* the gas-phase ion-pair formation e⁻ + MnH(CO) → MnH⁻ + CO⁺ + e⁻: PBE0-D3(BJ)//ωB97X-D3(BJ) (remark: not checked against measurements) thermochemical onset at 0 K 14.16 eV
* rhombohedral LiNbO3 [#161], As incorporated on the Li sublattice, each chemical potential set to the energy per atom of the pure element: r²SCAN with HSE06 band edges (remark: not checked against measurements) E_form (EF at midgap) 1.59 eV, equilibrium charge state for a mid-gap Fermi level 4 e